Compound; Symmetry; System; Theory; Result
ordered W0.5Mo0.5S2; P-6m2, No. 187; -2% (0001) biaxial strain; PBE+D3(BJ); (0001) out-of-plane strain 0.677 %
Sn2AsI; Pmc21; -1.6% uniaxial strain along [001]; rev-vdW-DF2; "longest As–neighbour distance in the first coordination sphere 2.788 angstrom; average Poisson strain 0.321 %"